DFT results

Within r2SCAN meta-GGA, monoclinic In2Sr2O2S3 in C2/m is found to have a mean first-shell distance at the In site of 2.064 Å.

Within HSE06+D3, monoclinic In2Te2ClBr in Cm is found to have a mean first-shell distance at the In site of 2.425 Å.